substitutional nitrogen (N_O) near the interface in an amorphous HfO2-on-In3GaZn2O8 stack, both layers amorphous, at a depth of 2.6 Å in amorphous In3GaZn2O8 from interface 1 / r2SCAN meta-GGA (remark: one site in one model; the glass itself may hold the carrier; includes a wider rearrangement of the stack; its depth differs with its charge; the same calculation in HSE06 missed its lab check) / Fermi level above the amorphous In3GaZn2O8 VBM at which charge states +5 and +4 have equal formation energy 0.60 eV / Fermi level above the amorphous In3GaZn2O8 VBM at which charge states +4 and -1 have equal formation energy 0.84 eV
substitutional nitrogen (N_O) near the interface in an amorphous Al2O3-on-In3GaZn2O8 stack, both layers amorphous, interface 1, depth 0.1 Å into a-In3GaZn2O8, CN(Al) = 1, CN(Ga) = 1, CN(In) = 1 / r2SCAN meta-GGA (remark: one site in one model; one charge is only metastable; the glass itself may hold the carrier; includes a wider rearrangement of the stack; not converged with the cell's size; its depth differs with its charge; the same calculation in HSE06 missed its lab check) / Fermi level above the amorphous In3GaZn2O8 VBM at which charge states +2 and +1 have equal formation energy 1.44 eV